Calculated properties

According to r²SCAN, Cu4Pt5Mo (P4/mmm, no. 123) has a formation enthalpy of -0.21 eV atom⁻¹.

According to GGA-PBEsol, an In substitutional on Ag (site 3 of 3) in GaAg5Ba6 (C2/m, no. 12) (1 out of 10) has a density of states within about 0.4 eV of the Fermi energy of 0.755 states/eV per atom.